First-principles data

DFT-PBE run on hexagonal sodium peroxide (space group P6̄2m), -2.4% biaxial (112̄0) strain at constant perpendicular cell length finished: lowest zone-center optical phonon frequency (negative if imaginary) = 158.1 cm⁻¹, one-third of the trace of the high-frequency dielectric tensor = 2.477, n∞ (orientational average) = 1.574
AM05 run on tetragonal Ti₂Pt₂SiGe (space group P4̄m2), -3.6% strain applied along the [100] axis finished: lowest zone-center optical phonon frequency (negative if imaginary) = 112.1 cm⁻¹
DFT-PBEsol run on kalsilite (KAlSiO4) (space group P63), +2% biaxial strain in the (0001) plane, other dimensions held finished: lowest zone-center optical phonon frequency (negative if imaginary) = 51.40 cm⁻¹, one-third of the trace of the high-frequency dielectric tensor = 2.443, n∞ (orientational average) = 1.563, double refraction (ne − no) = -0.008; vs measured: unstrained KAlSiO4 (kalsilite, P63): refractive index = 1.542 (at 589 nm), size of the birefringence = 0.005 (at 589 nm)
PET-OMat-S (machine-learned potential) run on hexagonal Zr₃P₂S₃ (space group P6̄2m) finished: lowest zone-center optical phonon frequency (negative if imaginary) = 36.27 cm⁻¹
DFT-PBEsol run on delta-AuSn (space group P6₃/mmc) finished: lowest zone-center optical phonon frequency (negative if imaginary) = 53.68 cm⁻¹
r2SCAN+rVV10 run on B2S3 (space group R-3c) finished: lowest zone-center optical phonon frequency (negative if imaginary) = 46.87 cm⁻¹
GFN1-xTB (tight binding) run on tetragonal SnSi₃ (space group P4̄m2) finished: lowest zone-center optical phonon frequency (negative if imaginary) = 73.05 cm⁻¹
GFN1-xTB (tight binding) run on PbSi7C8 (space group P3m1), at 20 GPa finished: lowest zone-center optical phonon frequency (negative if imaginary) = 56.80 cm⁻¹
PET-MAD-S 1.6 (machine-learned potential) run on trigonal InGaAlSb₃ (space group P3m1) finished: lowest zone-center optical phonon frequency (negative if imaginary) = 25.87 cm⁻¹
DFT-PBEsol run on trigonal Li₂MnN₂ (space group P3̄m1), -0.75% strain applied along the [11̄00] axis finished: lowest zone-center optical phonon frequency (negative if imaginary) = 313.7 cm⁻¹
DFT-PBEsol run on hafnium disulfide, two-dimensional crystal finished: lowest zone-center optical phonon frequency (negative if imaginary) = 156.1 cm⁻¹
revPBE run on orthorhombic TiCoPtAl (space group Pmmm) finished: lowest zone-center optical phonon frequency (negative if imaginary) = 97.32 cm⁻¹
PET-OMat-S (machine-learned potential) run on CuAu-ordered GaAlAs2 (space group P-4m2), +1% uniaxial strain along [001] finished: lowest zone-center optical phonon frequency (negative if imaginary) = 86.70 cm⁻¹
PBE+D3(BJ) run on CdI2-type tin diselenide, +2% (0001) biaxial strain finished: lowest zone-center optical phonon frequency (negative if imaginary) = 127.6 cm⁻¹
DFT-PBE run on orthorhombic Sn₃SiO₈ (space group Cmmm), +2% strain applied along the [001] axis finished: lowest zone-center optical phonon frequency (negative if imaginary) = 121.8 cm⁻¹
PET-MAD-S 1.6 (machine-learned potential) run on tetragonal Sn₂PbSi (space group P4̄m2) finished: lowest zone-center optical phonon frequency (negative if imaginary) = 41.37 cm⁻¹